With optB88-vdW, we obtain for Hf2TeSe in Pc (remark: doubtful: it includes the strain energy of another functional's geometry) a ΔH_mix relative to HfSe (I41md) and HfTe (I41md) of 55.82 meV atom⁻¹.

With PBEsol, we obtain for monoclinic ordered HfTe₀.₇₅Se₀.₂₅ in C2, no. 5 a ΔH_mix relative to HfSe (I41md) and HfTe (I41md) of 37.84 meV atom⁻¹.